First-principles data

Task: estimate the DFT-HSE06 result for CeLiFr₂Cl₆ in #225.
Answer: calculated VBM–CBM gap 4.84 eV

Task: estimate the r2SCAN+rVV10 result for HgMgTl₂Cl₆ in #14.
Answer: V/N 25.7 A^3/atom

Q: What does DFT-r2SCAN give for Pt₃Mn in #194?
A: The net magnetization is 0.93 T and the spin polarisation at the Fermi level is 20 %.
In the lab, Pt3Mn (Pm-3m) shows a saturation magnetisation of 0.8 T (annealed, atomically ordered).

Q: What does DFT-r2SCAN give for CrMg₂CaN₄ in #31?
A: The V/N is 13.0 A^3/atom.

Task: estimate the DFT-r2SCAN result for AlAu₆Ge₂ in #12.
Answer: formation enthalpy 0.00 eV per atom

Q: What does DFT-r2SCAN give for YBiRuO6 in P-31c?
A: The average volume of yttrium atoms by Bader partitioning is 12.4 Å^3, the average volume of bismuth atoms by Bader partitioning is 16.7 Å^3, the average volume of ruthenium atoms by Bader partitioning is 9.7 Å^3 and the average volume of oxygen atoms by Bader partitioning is 13.6 Å^3.

Task: estimate the DFT-r2SCAN result for V₄MgS₈ in #2.
Answer: net magnetic moment μ 0.46 μB per atom

Task: estimate the DFT-r2SCAN result for Nb₄HfBa₃O₁₅ in #100.
Answer: electron band mass 1.30 m_0

Q: What does DFT-r2SCAN give for Ir₃MnY₂ in #166?
A: The principal EFG component Vzz at the Y site is 1.54 ×10²¹ V/m², the EFG asymmetry parameter η at the Y site is 0.00, the principal EFG component Vzz at the Mn site is -4.92 ×10²¹ V/m², the EFG asymmetry parameter η at the Mn site is 0.00, the magnitude of the Mn quadrupole coupling constant is 39.2 MHz and the highest pure quadrupole resonance frequency of manganese is 11.8 MHz.

Task: estimate the DFT-r2SCAN result for Hf₂CuLi₃Se₆ in #12.
Answer: splitting of the top two valence bands 0.37 eV

Task: estimate the DFT-r2SCAN result for AgRu₃Sc₄ in #166.
Answer: ⟨ε2^inter⟩ (800–2500 nm) 36

Q: What does DFT-r2SCAN give for MgBeSi2As4 in I-4?
A: The C16 is -0.1 GPa.